Computed values

Q: What does r2SCAN+rVV10 give for one Kr atom in glassy InGaZnO4 (at one cell's bottleneck, in a ring of 3 Ga, 2 In, 1 Zn and 6 O atoms, centred 0.95 Å from the nearest atom of the undisturbed glass, closest contact Kr to Zn 2.45 Å, at the transition state) (remark: a learned potential made the glass; bonds of the glass change; one of the path's saddles is unconfirmed, so the barrier may be too low; a lower path may be missing)?
A: The net charge on the Kr atom by Bader partitioning is 0.02 e, the maximum host-atom displacement is 1.57 Å and the strain energy stored in the glass is 2.74 eV.